Calculated properties

Calculations on a H_i-Sc_Hf pair in HfZrO4 (space group Pc) (polar orthorhombic phase, Hf and Zr in alternate (001) planes, charge -1, spin 1/2, about C1 symmetry, nucleus: Zr with 7 O at 2.06 to 2.30 Å, with the most spin) with r2SCAN on HSE06 geometries (remark: hardly checked against measurements for such a metal; this charge is never the stable one; the orbital term is left out, and may be large; the isotropic part lacks core polarization; in a test radical the isotropic part was over 25% off the all-electron value) yield a Zr-91 spin-dipolar hyperfine constant A_dip (A∥ = A_iso + 2A_dip) of -14.6 MHz.
Calculations on a Ge_Zr-Ga_Zr pair in monoclinic ZrO2 (space group P21/c) (charge 0, spin 1/2, about C1 symmetry, nucleus: Zr with 7 O at 2.02 to 2.37 Å, 2.37 Å from the atom with the most spin) with DD-PBE0 on HSE06 geometries (remark: a lower, rearranged state exists; the isotropic part lacks core polarization) yield a Zr-91 spin-dipolar hyperfine constant A_dip (A∥ = A_iso + 2A_dip) of -2.25 MHz.